Simulation summary

According to rev-vdW-DF2, Ti2Pt2Se3STe4 (space group P1) (remark: doubtful: it relaxed to a cell whose proportions differ from the given one's by over 8%) has an average volume per atom of 23.3 Å³/atom.
At the DFT-PBEsol level, Fe2CoNiGe8 (space group Immm) shows an average volume per atom of 16.4 Å³/atom.
At the hybrid DFT (HSE06) level, BaPtTe (space group Cmcm) shows an average volume per atom of 28.9 Å³/atom.
At the DFT (r2SCAN) level, Ag6ZnGa5 (space group C2/m) shows an average volume per atom of 16.8 Å³/atom.
According to DFT-PBEsol, Mg4CuIn (space group C2/c) has an average volume per atom of 20.5 Å³/atom.
At the PET-OMAD-S (machine-learned potential) level, RhAsP (space group P21/c) shows an average volume per atom of 16.0 Å³/atom.
According to PET-OMAD-S (machine-learned potential), CuGe2As3 (space group Cc) has an average volume per atom of 21.8 Å³/atom.
At the DFT (r2SCAN) level, ZrCd (space group P4/nmm) shows an average volume per atom of 21.8 Å³/atom.
At the DFT (r2SCAN) level, W2Cr (space group Cmcm) shows an average volume per atom of 14.5 Å³/atom.
At the PET-OMat-S (machine-learned potential) level, Sr2AuIn3 (space group Cm) shows an average volume per atom of 28.9 Å³/atom.
According to DFT (r2SCAN), HfAg5 (space group P4/mmm) has an average volume per atom of 18.0 Å³/atom.
According to hybrid DFT (HSE06), Ag3PSe4 (space group Pmn21) has an average volume per atom of 25.3 Å³/atom.
According to hybrid DFT (HSE06), LaAu2ZnGa (space group F222) has an average volume per atom of 21.3 Å³/atom.
According to DFT (r2SCAN), In2Ga3P4As (space group Cm) has an average volume per atom of 22.8 Å³/atom.
According to DFT (r2SCAN), MgV4GaC2 (space group P-6m2) has an average volume per atom of 12.5 Å³/atom.
According to hybrid DFT (HSE06), NaRhSe2 (space group R-3m) has an average volume per atom of 20.3 Å³/atom.
According to DFT-PBEsol, Hf2Zr3N5 (space group I4/mmm) has an average volume per atom of 11.6 Å³/atom.
According to MACE-MPA-0 (machine-learned potential), AuCu5Sn6 (space group R-3) has an average volume per atom of 20.2 Å³/atom.
At the DFT (r2SCAN) level, Ir4Ni4Pd (space group I4/mmm) shows an average volume per atom of 12.9 Å³/atom.
According to MACE-MPA-0 (machine-learned potential), WMoIrAg (space group Pmm2) has an average volume per atom of 15.7 Å³/atom.
According to DFT-PBEsol, Pd8AgGa2 (space group C2/m) has an average volume per atom of 14.6 Å³/atom.
According to MACE-MPA-0 (machine-learned potential), AgCu4 (space group C2/m) has an average volume per atom of 13.3 Å³/atom.
At the SevenNet-0 (machine-learned potential) level, Nb5W4Mo (space group P4/mmm) shows an average volume per atom of 17.1 Å³/atom.
According to SevenNet-0 (machine-learned potential), GdTlTe2 (space group R-3m) has an average volume per atom of 36.0 Å³/atom.